compound & symmetry & case & method & remark & result \\
\hline
BaAl2ZrO6 & P21/m & at 6 GPa & GGA-PBEsol & doubtful & hole effective mass (harmonic mean over directions) 1.328 m0 \\
rhombohedral ordered Ga0.5Al0.5As0.25Sb0.75 & R3m, #160 & -2.25% uniaxial strain along [0001] & mBJ & - & hole effective mass (harmonic mean over directions) 0.178 m0 \\
monoclinic CdZn2SeTe2 & Cm, #8 & +2.4% biaxial strain in the (010) plane & r²SCAN & - & hole effective mass (harmonic mean over directions) 0.231 m0; E(ε) − E(0) 9.495 meV/atom; average in-plane normal stress (+ tensile, − compressive) 2.186 GPa \\
O3-NaCoO2 & R-3m & +3% uniaxial strain along [1-100] & LDA & doubtful & hole effective mass (harmonic mean over directions) 4.433 m0 \\
rhombohedral K3SbTe4 & R3c, #161 & - & PW91 & - & hole effective mass (harmonic mean over directions) 0.932 m0 \\
hexagonal AuScO2 & P63/mmc, #194 & +3% biaxial strain in the (0001) plane, other dimensions held & revPBE & - & hole effective mass (harmonic mean over directions) 0.991 m0; E(ε) − E(0) 19.42 meV/atom; average in-plane normal stress (+ tensile, − compressive) 6.662 GPa \\
monoclinic ordered In0.8Ga0.2P0.8As0.2 & Cm, #8 & -2% biaxial strain in the (001) plane & GGA-PBE & - & hole effective mass (harmonic mean over directions) 0.313 m0 \\
rhombohedral Tl3AsS3 & R3m, #160 & +1% biaxial strain in the (11-20) plane & LDA & - & hole effective mass (harmonic mean over directions) 0.370 m0 \\
hexagonal ordered W0.5Mo0.5SeTe & P-6m2, #187 & +1% biaxial strain in the (0001) plane & LDA & doubtful & hole effective mass (harmonic mean over directions) 0.966 m0 \\
GaAlAsP & Cm & +3% uniaxial strain along [100] & LDA & - & hole effective mass (harmonic mean over directions) 0.206 m0 \\
tetragonal YPaO4 & I41/amd, #141 & +1.5% biaxial strain in the (001) plane & GGA-PBEsol & - & hole effective mass (harmonic mean over directions) 1.098 m0; E(ε) − E(0) 7.629 meV/atom; average in-plane normal stress (+ tensile, − compressive) 6.335 GPa \\
trigonal Cd5MgS5Se & P31m, #157 & - & GGA-PBEsol & - & hole effective mass (harmonic mean over directions) 0.382 m0; GH 16.82 GPa; VRH Young's modulus 46.05 GPa; c11 82.16 GPa; c12 49.79 GPa \\
cristobalite-like GeSe2 & I-42d, #122 & - & GGA-PBE & - & hole effective mass (harmonic mean over directions) 0.484 m0 \\
Mo4S7Se & P3m1 & at 4 GPa & PBE+D3(BJ) & - & hole effective mass (harmonic mean over directions) 0.764 m0 \\
orthorhombic LaAlO3 & Imma, #74 & at 3 GPa & GGA-PBE & doubtful & hole effective mass (harmonic mean over directions) 1.562 m0 \\
tetragonal ordered Mg0.2Cd0.8Se0.4Te0.6 & I-4m2, #119 & -0.75% uniaxial strain along [110] & LDA & - & hole effective mass (harmonic mean over directions) 0.193 m0; E(ε) − E(0) 0.149 meV/atom; uniaxial tensile stress (negative in compression) -0.205 GPa \\